ZnNaAs (P6̄m2, No. 187) was studied in DFT-r2SCAN, where its calculated bandgap equals 0.62 eV.